Computed values

[r²SCAN] perovskite CsCaH3 in Pm-3m: mean electron mass = 0.47 m_e
[r²SCAN] Cd₅Hg₂Se₇ in No. 1, neutral Hg antisite on the Se site (site 5 of 7), 28-atom cell, from the pure elements: defect formation energy = 3.18 eV
[r²SCAN] MnAl in No. 221, Fe on the Mn site, 1 in 16: lattice constant a = 3.021 Å, mean distance from the doped site to its 8 nearest neighbours = 2.556 Å, change in volume per atom = -1.018 %
[HISS] Sr₂RhCuO₆, (100) surface slab, about 10 Å thick, with C for the outermost O: largest spin moment on one atom = 1.307 μB
[r²SCAN] V₂MoCo in No. 225, neutral vanadium antisite on the Co site, 32-atom cell: mean outward shift of the defect site's first shell of neighbours = 0.001 Å, largest shift of a host atom = 0.024 Å
[HISS] CsTl₂NbTe₄ (1 0 0) in No. 121, 8.2 Å film: electron affinity = 3.64 eV
[HSE06] Ba₆Ni₂SiO₇ in No. 1, close pair: shortest distance between the two Si atoms = 2.161 Å
[PET-OMAD-S (machine-learned potential)] Hf₆InGaN in No. 156: energy of formation = -0.61 eV/atom
[r²SCAN] NaTl₂MnCl₆ in No. 87: largest spin moment on one atom = 3.733 μB
[r²SCAN] Ti₅In₂ in No. 12, neutral H at an interstitial site, 28-atom cell: density of states within about 0.4 eV of the Fermi level = 0.967 states/eV per atom
[PBEsol] MnAs₂F₁₂, neutral F-site vacancy (site 2 of 6) in a sheet, 45-atom cell: height between the outermost atoms = 7.856 Å, mean outward shift of the defect site's first shell of neighbours = 0.423 Å, largest shift of a host atom = 0.977 Å
[PBEsol] Au₂Al in No. 36: energy of formation = -0.35 eV/atom; vs experimental value: Au2Al (γ): formation enthalpy = -104.7 kJ/mol
[r²SCAN] Sc3AsTe3 in P21/m, neutral As vacancy, 28-atom cell: mean outward shift of the defect site's first shell of neighbours = 0.092 Å, largest shift of a host atom = 0.163 Å
[PBEsol] ordered Ba₀.₇₅Ca₀.₂₅ in No. 123, neutral Ba antisite on the Ca site, 32-atom cell: density of states within about 0.4 eV of the Fermi level = 1.482 states/eV per atom
[HSE06] B₅N₄As in No. 119: lattice constant a = 2.713 Å, lattice constant c = 19.32 Å, density = 4.320 g/cm³, mean distance to the nearest neighbour = 1.639 Å, mean distance from As to its 4 nearest neighbours = 1.929 Å
[rSCAN] Ti₆Rh₇Al₁₆ in No. 225, Zr on the Ti site, 1 in 6: density of states within about 0.4 eV of the Fermi level = 0.525 states/eV per atom
[HSE06] Na3AgAu2C6 in C2/m: bulk modulus = 43 GPa
[PBEsol] ZrRe₂ in No. 194: volume = 17.1 Å³/atom
[WC] Cs₂CaI₃Cl in No. 71: energy of formation = -2.10 eV/atom
[PBEsol] In₂Ga₄P₅Sb in No. 8, neutral Ga-site vacancy (site 4 of 4), 36-atom cell, from the pure elements: defect formation energy = 3.82 eV
[HSE06] chalcopyrite CdGeAs2 in I-42d, Na substituting for Ge, 1 in 8: theoretical gap between filled and empty levels = 0.000 eV
[DSH] PtS in No. 84, Mg on the Pt site (site 3 of 3), 1 in 16: theoretical widest gap near the Fermi level = 1.332 eV, theoretical gap between filled and empty levels = 1.332 eV; vs experimental value: undoped PtS (P42/mmc): optical gap = 0.8 eV (298 K)
[HSE06] PbSn₅Se₆ in No. 12 (remark: doubtful: it includes the strain energy of another functional's geometry): energy of formation = -0.43 eV/atom
[B1WC] ordered Sn₀.₁₂₅Ge₀.₁₂₅Si₀.₇₅ in No. 156, neutral Ge antisite on the Si site (site 4 of 6), 32-atom cell: theoretical widest gap near the Fermi level = 0.517 eV, theoretical gap between filled and empty levels = 0.517 eV
[HSEsol] Sb₂TaVO₈ in No. 8 (remark: doubtful: it includes the strain energy of another functional's geometry): energy of mixing from SbVO4 and SbTaO4 in the Cmc21 structure = 14.76 meV/atom
[HSE06] ordered GeS₀.₅Te₀.₅ (1 0 0) in No. 11, 5.8 Å film (remark: doubtful: the cell's symmetry or starting geometry may have kept it from a lower structure): ionization energy = 4.55 eV
[r2SCAN+rVV10] Pt₄Ni₂GeSi₂ in No. 6, As on the Si site (site 2 of 2), 1 in 8: substitution energy = 1.65 eV
[HSE06] Sr₂CaZn₉ (1 0 0) in No. 12, 4.5 Å film (remark: doubtful): density of states within about 0.2 eV of the Fermi level = 0.574 states/eV per atom
[r²SCAN] SrMn₂F₆ in No. 12, Au on the Mn site, 1 in 8 (remark: not the ground state): net spin moment of the cell = 34 μB, largest spin moment on one atom = 4.340 μB
[MACE-MPA-0 (machine-learned potential)] IrZnGa in No. 189, neutral Ga-site vacancy, 27-atom cell, from the pure elements: defect formation energy = 1.65 eV
[vdW-DF-C09] Ti2ZrMoSe3S5 in Cm: theoretical band gap = 0.00 eV
[r2SCAN+SOC] Pd₃AuBi₂Sb₆ in No. 148, Pb on the Bi site, 1 in 8: density of states within about 0.4 eV of the Fermi level = 0.388 states/eV per atom